DFT results

Crystal	System	Theory	Remark	Result
tetragonal P42/nmc HfO$_2$	polar-phase (001) in-plane lattice, ε$_∥$ = 0%, this phase in its lowest-energy epitaxial orientation	r²SCAN+rVV10	-	effective coordination number of Hf 6.4; mean bond length of Hf 2.133 Å; effective coordination number of O 3.2; mean bond length of O 2.133 Å
Ru (0001), bare	reaction [C4H9S]* + Hf(NEtMe)4 → NEtMe* + [C4H9S]Hf(NEtMe)3 (Hf(NEtMe)4 = tetrakis(ethylmethylamido)hafnium) at a full inhibitor layer of butanethiol (bound by BuSH → C4H9S* + ½ H2; 5.7 per nm²), less one molecule per cell,, 10 Pa gas pressure, 1.57 nm² cell	transition-state theory on rev-vdW-DF2//r²SCAN+rVV10	not checked against measurements; from a constrained structure, not a true saddle; with estimated vibrations	log10 of the rate constant of the reaction from the adsorbed state in s⁻¹ (250 °C) -48.7
low-density amorphous InGaZnO$_4$ (5.53 g/cm³)	In atom (bonded to 5 O at 2.10 to 2.18 Å), defect-free, melt-quenched sample 2	r²SCAN	such values missed their lab check, which had only other elements; a learned potential made the glass	quadrupole coupling C_Q of ¹¹⁵In 160 MHz; field-gradient asymmetry η 0.43
NH$_3$ adsorbed on the α-quartz SiO$_2$ (0001) surface (9.7 geminal silanols nm⁻²)	molecular adsorbate, areal density 0.70 nm⁻²	r²SCAN+rVV10	-	shortest hydrogen bond (O-H···N, from the surface's H to the acceptor) 1.58 Å; largest change in N-H bond length on adsorption 0.005 Å